Computed values

Formula; Symmetry; Case; Method; Remark; Energy of substitution [eV]
intermetallic Ta3Sn; P4/mmm, no. 123; As_{Sn} center, 1 in 8; HSE06; -; -0.25
Fe3Si (iron silicide); Fm-3m, no. 225; As_{Fe} center (next to 4 Fe and 4 Si), 1 in 24; r2SCAN; -; 1.62
intermetallic BaPd3Ga2; P6/mmm, no. 191; Au_{Pd} center, 1 in 18; HSE06; -; 0.99
trirutile-type MgBi2O6; -; Fe_{Bi} center, 1 in 8; HSE06; -; 0.93
Ba5V5O14 (barium vanadium oxide); P-3m1, no. 164; Ta_{V} center (site 2 of 3), 1 in 5; AM05; doubtful: it includes the strain energy of another functional's geometry; -0.03
IrP2 (iridium phosphide); P2_1/c, no. 14; Ni_{Ir} center, 1 in 12; r2SCAN; -; 1.92
Ga4Al4AsSb7; Cm, no. 8; Sn_{Al} center (site 4 of 4), 1 in 12; PET-OMat-S (machine-learned potential); -; 0.66
ordered Ca4As2.5P0.5; I-4, no. 82; Ge_{As} center (site 1 of 2), 1 in 10; TM; doubtful: it includes the strain energy of another functional's geometry; 1.50
ordered Zr0.2Ti0.8; C2/m, no. 12; Sc_{Ti} center, 1 in 24; r2SCAN; -; 0.23
Sr3Pd7In2; R-3m; Ba substituting for Sr (20-fold site), 1 in 12; r2SCAN; -; 0.18
PdAsO4; I4_1md, no. 109; Sn_{As} center, 1 in 6; PBEsol; -; -1.55
InGa2Sb3 (indium gallium antimonide); C2, no. 5; Hg_{In} center, 1 in 6; PBEsol; -; 0.13
Sc8SnSb5 (scandium tin antimonide); I-4, no. 82; Pb_{Sb} center (site 1 of 2), 1 in 10; PET-OMAD-S (machine-learned potential); -; 1.01
Sc6RuTe2; P31m; I substituting for Te, 1 in 6; optPBE-vdW; doubtful: it includes the strain energy of another functional's geometry; 0.99
intermetallic TiNb3Co7Cu; R3m, no. 160; Ag_{Cu} center, 1 in 4; optPBE-vdW; doubtful: it includes the strain energy of another functional's geometry; 1.40
B2 PdAl; Pm-3m; Na substituting for Pd, 1 in 16; LDA+SOC; -; 2.75
Cd2Zn2Se3Te; Cm, no. 8; As_{Se} center (site 1 of 6), 1 in 12; PET-OMat-S (machine-learned potential); -; 1.52
UAsSb; P4/nmm; Sn substituting for As, 1 in 8; SevenNet-l3i5 (machine-learned potential); -; 2.06
BaAuGe (barium gold germanide); P2_13, no. 198; In_{Au} center, 1 in 8; BLYP; doubtful: it includes the strain energy of another functional's geometry; 0.72
NaAg2BiBr6 (sodium silver bismuth bromide); R3, no. 146; Pt_{Na} center, 1 in 4; WC; doubtful: it includes the strain energy of another functional's geometry; 4.83
Li2LaYTe4 (lithium lanthanum yttrium telluride); P2/m, no. 10; Zn_{Li} center (site 2 of 2), 1 in 8; vdW-DF-cx; doubtful: it includes the strain energy of another functional's geometry; 2.34
ordered Ta1.6Nb0.4C; P-1, no. 2; Mn_{Ta} center (site 1 of 4), 1 in 16; HSE06; -; 2.21
CdIn2O4; I41/amd; Nb substituting for In, 1 in 8; MACE-MPA-0 (machine-learned potential); -; -1.83
intermetallic Y4PtIn3; P4/mmm, no. 123; Pd_{Pt} center, 1 in 4; r2SCAN+SOC; doubtful: it includes the strain energy of another functional's geometry; 0.62
intermetallic Sr2PtZn7; C222, no. 21; Ni_{Zn} center (site 4 of 5), 1 in 21; HSE06; doubtful; 0.25
hexagonal BaTiO3; P6_3/mmc, no. 194; W_{Ti} center (site 1 of 2), 1 in 6; r2SCAN; doubtful; 3.86
intermetallic TiRuIrSn; I-4m2, no. 119; Bi_{Sn} center, 1 in 8; SevenNet-l3i5 (machine-learned potential); -; 1.23
AgCd2GaTe4; I-42m; Sn substituting for Ga, 1 in 4; r2SCAN+D3(BJ); -; 1.19
YAP (YAlO3); -; Se_{Al} center, 1 in 8; r2SCAN; -; 11.12
intermetallic Ba2Sr2Ca3; R-3m, no. 166; Hf_{Ca} center (next to 3 Ba, 1 Ca and 4 Sr), 1 in 12; HSE06; doubtful: it includes the strain energy of another functional's geometry; 2.58
intermetallic Zr6RhAl2; P-62m, no. 189; Hg_{Al} center, 1 in 6; r2SCAN; doubtful; 0.77
intermetallic Ba5Al5Sn; P-6m2, no. 187; Bi_{Sn} center, 1 in 4; OFR2; doubtful: it includes the strain energy of another functional's geometry; -0.78